Computed values

Calculations on AlInZnTe$_4$ (space group No. 82) with r²SCAN shifted to the HSE06 gap+SOC yield a RI at 589 nm (polarization ⊥ c) of 3.23 and a refractive index at 589 nm for light polarized along c of 3.31.
With r²SCAN+rVV10, we obtain for C$_{16}$H$_{12}$FeN$_6$S$_4$ (space group No. 14) a 3d-projected local density of states at the Fermi level per eV per iron atom of 2.29, a 2p-projected local density of states at the Fermi level per eV per carbon atom of 0.14, a 2p-projected local density of states at the Fermi level per eV per nitrogen atom of 0.084, a 1s-projected local density of states at the Fermi level per eV per hydrogen atom of 0.00 and a 3p-projected local density of states at the Fermi level per eV per sulfur atom of 0.035.